crystal	space group	case	functional	remark	result
TaV2Ni	Ama2	-	HSE06	doubtful: it includes the strain energy of another functional's geometry	energy relative to the composition-weighted average of Ta3Ni and V3Ni in their Pm-3n forms 33.34 meV/atom
ZrMg14Ca	P4/mmm, tetragonal	neutral Zr_Mg (site 4 of 5), 32-atom cell, from the pure elements	r²SCAN-L	doubtful: it includes the strain energy of another functional's geometry	ΔE_f 0.2 eV
FePdAl2	P4/mmm	(110) surface, 6.2 Å film	r2SCAN	-	magnetic moment 0.5 μ_B/atom
CdHgGeSiP4	I-4	-	LDA	-	polycrystalline transverse sound velocity 2.830 km/s; elastic Debye temperature θ_D 340.5 K
NiLaGe3(100) surface	I4mm, tetragonal	4.4 Å film	LDA	-	N(E) within ~0.2 eV of E_F 0.536 states/eV per atom
Zr3Fe2Cu	P4/mmm	(101) surface, 8.9 Å film	WC	-	N(E) within ~0.2 eV of E_F 0.927 states/eV per atom
Ga4InAl3P6Sb2	Pm, monoclinic	-	PET-OMat-S (machine-learned potential)	-	incompressibility 64 GPa
NbTa4Hf3C8	P2/m, monoclinic	neutral V_Ta (site 1 of 3), 32-atom cell	BEEF-vdW	-	N(E) within ~0.4 eV of E_F 0.235 states/eV per atom
CuCoRu	-	slab model of the (10-10) surface, about 9 Å thick, with Pd for the outermost Cu	HSE06	-	N(E) within ~0.2 eV of E_F 0.378 states/eV per atom; spin polarisation in the vicinity of the Fermi level -18.20 %; highest spin moment of any atom 2.309 Bohr magnetons
LiC2HO2(110) surface	P-1, triclinic	8.9 Å film	PBEsol	-	surface energy γ 0.2 J m⁻²
Ag3PSe4	Pmn21, orthorhombic	Fe_P, 1 in 4	PBEsol+U	doubtful: the moment doesn't fit the electron count, so bands are partly filled on this k-mesh	computed largest spacing between adjacent energy levels near the Fermi level 0.408 eV; computed HOMO-LUMO energy gap ΔE_HL 0.000 eV
GaZnRhIr	F-43m, cubic	-	SevenNet-l3i5 (machine-learned potential)	-	E_f -0.5 eV per atom
Ir2FeTi3	P4/mmm, tetragonal	-	BLYP	doubtful: it includes the strain energy of another functional's geometry	E_f -0.7 eV per atom
Sb4AsTe7	P-3m1, trigonal	Si_As, 1 in 4	LDA	doubtful: it includes the strain energy of another functional's geometry	substitution energy 0.1 eV
Pt2V3Ti3	R32, rhombohedral	-	MACE-MPA-0 (machine-learned potential)	-	V/N 15 Å³ per atom
AuIrBa2Ge(110) surface	P4/nmm, tetragonal	6.5 Å film	LDA	doubtful: it includes the strain energy of another functional's geometry	surface energy γ 0.9 J m⁻²
PtBa2As2	C2/m, monoclinic	-	PET-OMat-S (machine-learned potential)	without LO-TO splitting	highest phonon wavenumber at q = 0 (without LO–TO splitting) 191 cm^-1
Mg2ScAu4Al	R-3m	neutral Al vacancy, 32-atom cell	PBEsol	-	N(E) within ~0.4 eV of E_F 0.422 states/eV per atom
Ir2Fe	P21/m, monoclinic	-	HLE17	-	N(E) within ~0.4 eV of E_F 0.928 states/eV per atom; highest spin moment of any atom 3.081 Bohr magnetons
TaPdNiTe3	-	neutral Ta vacancy in a sheet, 36-atom cell	HSE03	-	N(E) within ~0.4 eV of E_F 0.410 states/eV per atom
SrSeO3	P21/m	(001) surface, 18.7 Å film	PBEsol+D3(BJ)	doubtful: it includes the strain energy of another functional's geometry	surface energy γ 0.5 J m⁻²
Al4NiCo2Rh	R-3m, rhombohedral	-	PBEsol+DMFT	-	maximum PM-phase persistent d-shell moment 0.335 Bohr magnetons; instantaneous d-shell moment (maximum over sites) 1.351 Bohr magnetons; mass enhancement factor 1.505
Bi2SrO4	C2/m, monoclinic	Zr_Bi (site 2 of 2), 1 in 8	HSE06+D3(BJ)	doubtful: a hybrid seldom loses a moment, so this one has probably kept a false state from its start	computed largest spacing between adjacent energy levels near the Fermi level 2.651 eV; computed HOMO-LUMO energy gap ΔE_HL 0.000 eV; total spin moment m_s of the cell 0.000 Bohr magnetons; highest spin moment of any atom 0.000 Bohr magnetons
ReO3 (rhenium trioxide)	P6/mmm, hexagonal	(10-10)-oriented surface, 12.3 Å film	r2SCAN	-	N(E) within ~0.2 eV of E_F 0.223 states/eV per atom